Simulation summary

| formula | case | functional | remark | rise in G at 25 °C evaluated between the same two points as the ωB97M-V barrier [kJ mol⁻¹] |
|---|---|---|---|---|
| acid hydrolysis of the Si–N bond in the silicon nitride cluster model Si(OH)3-NHSiH3 by H3O⁺ in aqueous solution | 6 additional explicit H₂O, etchant at 1 mol L⁻¹, associative reaction path | B3LYP-D4/C-PCM | this method missed its lab check; ωB97M-V's Si-N barriers are far below those from measured etch rates | 41.1 |
| HF/HCl attack on the Si–O bond of Si(NH2)3–OSiH3 (SiON cluster model) in water | with 3 extra water molecules treated explicitly, 1 mol L⁻¹ preassembled etchant, via an associative pathway | B3LYP-D4/C-PCM | this method missed its lab check; probably overstates the barrier, as another protonated group would leave first | 96.4 |
| Si–N bond cleavage in the silicon nitride cluster model Si(NHSiH3)(OH)2-NHSiH3 by two HF molecules in aqueous solution | with 3 extra water molecules treated explicitly, 1 mol L⁻¹ preassembled etchant, via an associative pathway | B3LYP-D4/C-PCM | this method missed its lab check; ωB97M-V's Si-N barriers are far below those from measured etch rates | 44.5 |
| aqueous cleavage of the Si-N bond of Si(OSiH3)(NH2)2-NHSiH3 (a cluster model of silicon oxynitride) by HO2⁻ (keeping its O-O bond) | 3 additional explicit H₂O, etchant at 1 mol L⁻¹, associative reaction path | B3LYP-D4/C-PCM | this method missed its lab check; ωB97M-V's Si-N barriers are far below those from measured etch rates | 52.2 |
| the aqueous cleavage of the Ge-O bond of Ge(OH)3-OSiH3 (a cluster model of SiGe's oxide) by water | 6 further explicit waters, in pure water, associative path | B3LYP-D4/C-PCM | this method missed its lab check | 38.1 |
| Ga(OH)2(H2O)–AsH2 + H2O (aqueous Ga–As cleavage, GaAs cluster model) | 3 extra explicit H2O, pure water, hydrolysis reaction | B3LYP-D4/C-PCM | this method missed its lab check; the metal has fewer neighbors than in many solids, so may react far more easily than its film; the metal may hold too few waters; ωB97M-V's barriers on metals are below measured ones | 68.6 |
| H3O⁺-assisted hydrolysis of Ge(SiH3)3–SiH3 (a cluster mimicking SiGe) at the Ge–Si bond in water | reactants plus 3 explicit H2O, etchant conc. 1 M, dissociative mechanism | B3LYP-D4/C-PCM | this method missed its lab check; ωB97M-V's barriers for Ge and SiGe are far above those from measured etch rates | 207.6 |
| HF attack with H3O⁺ on the Ge-Ge bond of Ge(OH)3-GeH3 in aqueous solution (germanium cluster model) | with 3 extra water molecules treated explicitly, 1 mol L⁻¹ preassembled etchant, via an associative pathway | B3LYP-D4/C-PCM | this method missed its lab check; ωB97M-V's barriers for Ge and SiGe are far above those from measured etch rates | 188.7 |
| aqueous HF + H3O⁺ attack breaking the Si-O bond of Si(CF3)(OH)2-OSiH3 (cluster model of a low-k dielectric film or a silane monolayer) | with 3 extra water molecules treated explicitly, 1 mol L⁻¹ preassembled etchant, via an associative pathway | B3LYP-D4/C-PCM | this method missed its lab check | 45.1 |
| the aqueous cleavage of the Si-C bond of Si(OH)3-CH3 (a cluster model of a low-k organosilicate) by water | 4 further explicit waters, in pure water, direct path with no adduct | B3LYP-D4/C-PCM | this method missed its lab check | 218.2 |
| splitting of the Ti–N bond of Ti(OH)3-NHTi(OH)3 (a molecular model of the oxidised surface of titanium nitride) on reaction with HF in water | 3 additional explicit waters, etchant concentration 1 mol/L, via initial coordination of the entering group to the metal | B3LYP-D4/C-PCM | this method missed its lab check; rough, as its top isn't a saddle; the metal has fewer neighbors than in many solids, so may react far more easily than its film; the metal may hold too few waters; ωB97M-V's barriers on metals are below measured ones; forms with a further bridge, which can be much lower, were left out | 4.0 |
| edge-site Si(OH)2-Si bond of a Si10 cluster model of H-terminated Si(100), oxidized in water by a H2O2 + HF mixture | nonconcerted oxidation, 3 additional explicit H₂O, 1 M preformed etchant complex | B3LYP-D4/C-PCM | this method missed its lab check | 77.0 |
| aqueous oxidation of the Si-H bond in Si(OH)3-H by H2O2 with NH3 | nonconcerted oxidation, 3 additional explicit H₂O, 1 M preformed etchant complex | B3LYP-D4/C-PCM | this method missed its lab check | 66.5 |
| aqueous cleavage of the Ge-Si bond of GeH2-Si on an edge of a ten-atom cage cut from silicon and capped with H, as on a (100) face, with Si elsewhere (a cluster model of SiGe) by water | direct mechanism in pure water, no adduct, 3 extra explicit H2O | B3LYP-D4/C-PCM | this method missed its lab check; rough, as its top isn't a saddle; ωB97M-V's barriers for Ge and SiGe are far above those from measured etch rates | 192.1 |
| H3O⁺-assisted hydrolysis of Si(OSiH3)2(OH)–OH (a cluster mimicking SiO2) at the Si–O bond in water | 3 additional explicit H₂O, etchant at 1 mol L⁻¹, associative reaction path | B3LYP-D4/C-PCM | this method missed its lab check; probably too high, as the hydronium must stay beside the bond | 76.1 |
| aqueous cleavage of the Si-Ge bond of Si(OH)-Ge at a corner of a ten-atom cage cut from silicon and capped with H, as on a (111) face, with Si elsewhere (a cluster model of SiGe) by HF2⁻ | 3 additional explicit H₂O, etchant at 1 mol L⁻¹, associative reaction path | B3LYP-D4/C-PCM | this method missed its lab check; rough, as its top isn't a saddle; ωB97M-V's barriers for Ge and SiGe are far above those from measured etch rates | 73.5 |
| the aqueous cleavage of the Si-N bond of SiF2-NH in the ring SiF2NH(SiH2NH) (a cluster model of silicon nitride) by water | 3 further explicit waters, in pure water, associative path | B3LYP-D4/C-PCM | this method missed its lab check; ωB97M-V's Si-N barriers are far below those from measured etch rates | 20.0 |
| Si–O bond cleavage in Si(OSiH3)(OH)2-OSiH3 (a cluster model of SiO2) by F⁻ in aqueous solution | 6 additional explicit H₂O, etchant at 1 mol L⁻¹, associative reaction path | B3LYP-D4/C-PCM | this method missed its lab check | 62.1 |
| aqueous cleavage of the Si-O bond of Si(CH3)2-O in the ring Si(CH3)2O(SiH2O)3 (a cluster model of a low-k organosilicate) by acid hydrolysis with H3O⁺ | 3 additional explicit H₂O, etchant at 1 mol L⁻¹, associative reaction path | B3LYP-D4/C-PCM | this method missed its lab check; probably too high, as the hydronium must stay beside the bond | 104.8 |
| edge-site SiH(OH)-Si bond of a Si10 cluster model of H-terminated Si(100), oxidized in water by a H2O2 + NH3 mixture | nonconcerted oxidation, 3 additional explicit H₂O, 1 M preformed etchant complex | B3LYP-D4/C-PCM | this method missed its lab check | 57.8 |
| aqueous oxidation of the Si-H bond of SiH-H on an edge of a ten-atom cage cut from silicon and capped with H, as on a (100) face (a cluster model of silicon) by H2O2 with F⁻ | nonconcerted oxidation, 3 additional explicit H₂O, 1 M preformed etchant complex | B3LYP-D4/C-PCM | this method missed its lab check | 118.3 |
| Si-N cleavage reaction in silicon nitride wet etching by aqueous H2PO4⁻ (model cluster Si(OH)F2-NHSiH3) | 3 additional explicit H₂O, etchant at 1 mol L⁻¹, associative reaction path | B3LYP-D4/C-PCM | this method missed its lab check; ωB97M-V's Si-N barriers are far below those from measured etch rates | 17.1 |
| the aqueous cleavage of the Ge-O bond of Ge(OGeH3)2(OH)-OGeH3 (a cluster model of GeO2) by HF | 3 further explicit waters, etchant at 1 mol/L, associative path | B3LYP-D4/C-PCM | this method missed its lab check | 41.3 |
| In-O bond breaking by HF2⁻(aq) in In2O3 modeled as an In(OH)F(H2O)-OIn(OH)2(H2O) cluster | 3 additional explicit waters, etchant concentration 1 mol/L, via initial coordination of the entering group to the metal | B3LYP-D4/C-PCM | this method missed its lab check; the metal has fewer neighbors than in many solids, so may react far more easily than its film; the metal may hold too few waters; ωB97M-V's barriers on metals are below measured ones; forms with a further bridge, which can be much lower, were left out | 41.1 |
| aqueous-phase scission of the tungsten–oxygen bond in WO2(OH)-OWO2OH (a molecular model for WO3) by H3PO4 | 3 additional explicit waters, etchant concentration 1 mol/L, via initial coordination of the entering group to the metal | B3LYP-D4/C-PCM | this method missed its lab check; the metal has fewer neighbors than in many solids, so may react far more easily than its film; the metal may hold too few waters; ωB97M-V's barriers on metals are below measured ones; forms with a further bridge, which can be much lower, were left out | 40.4 |
| aqueous cleavage of the Si-O bond of Si(OH)3-OB(OH)3⁻ (a cluster model of borosilicate glass) by HF with H3PO4 | with 3 extra water molecules treated explicitly, 1 mol L⁻¹ preassembled etchant, via an associative pathway | B3LYP-D4/C-PCM | this method missed its lab check | 66.9 |
| aqueous cleavage of the Si-N bond of Si(OPO(OH)2)(OH)2-NHSiH3 (a cluster model of nitride in phosphoric acid) by two HF | with 3 extra water molecules treated explicitly, 1 mol L⁻¹ preassembled etchant, via an associative pathway | B3LYP-D4/C-PCM | this method missed its lab check; ωB97M-V's Si-N barriers are far below those from measured etch rates | 46.7 |
| splitting of the W–N bond of WO2(OH)-NHWO2OH (a molecular model of the oxidised surface of tungsten nitride) on reaction with HF in water | 3 additional explicit waters, etchant concentration 1 mol/L, via initial coordination of the entering group to the metal | B3LYP-D4/C-PCM | this method missed its lab check; the metal has fewer neighbors than in many solids, so may react far more easily than its film; the metal may hold too few waters; ωB97M-V's barriers on metals are below measured ones; forms with a further bridge, which can be much lower, were left out | 16.5 |
| the aqueous cleavage of the Hf-O bond of Hf(OSiH3)2(OH)-OSiH3 (a cluster model of a silicate of Hf) by HF2⁻ | 3 further explicit waters, etchant at 1 mol/L, a path on which the metal first binds the new group | B3LYP-D4/C-PCM | this method missed its lab check; the metal has fewer neighbors than in many solids, so may react far more easily than its film; the metal may hold too few waters; ωB97M-V's barriers on metals are below measured ones; forms with a further bridge, which can be much lower, were left out | 55.3 |
| Si-O bond breaking by HF2⁻(aq) in SiO2 modeled as a Si(OSiH3)(OH)2-OSiH3 cluster | 1 further explicit water, etchant at 1 mol/L, associative path | B3LYP-D4/C-PCM | this method missed its lab check; with so few waters the barrier may be far off | 55.7 |
| oxidation of the Ge–Si bond in the SiGe cluster model GeH2(SiH3)-SiH3 by H2O2 in aqueous solution | 1 M etchant, +4 explicit H2O, multi-step oxidation | B3LYP-D4/C-PCM | this method missed its lab check; ωB97M-V's barriers for Ge and SiGe are far above those from measured etch rates | 123.1 |
| aqueous cleavage of the Zn-O bond of Zn(OH)(H2O)2-OZn(OH)(H2O)2 (a cluster model of an oxide of In, Ga, Zn or Sn, such as IGZO or ITO) by HF2⁻ with NH4⁺ | 3 extra explicit H2O, [preassociated etchant] = 1 M, via initial coordination of the entering group to the metal | B3LYP-D4/C-PCM | this method missed its lab check; the metal has fewer neighbors than in many solids, so may react far more easily than its film; the metal may hold too few waters; ωB97M-V's barriers on metals are below measured ones; forms with a further bridge, which can be much lower, were left out | 70.9 |